* SrFe2Ni3 (P6/mmm): r²SCAN density 6.94 g/cm3, energy above the convex hull of competing phases 108 meV/atom, cohesion energy 4.16 eV per atom, total DOS at the Fermi energy 0.35 per eV per atom
* Pb2GeC12F6 (P1, no. 1): r²SCAN volume 13 Å³ per atom
* Y2Cu9Al8 (R-3m, no. 166): PBE volume 15 Å³ per atom
* SmLuO3 (Pnma, no. 62): PBE density 8.70 g/cm3, energy above the convex hull of competing phases 45 meV/atom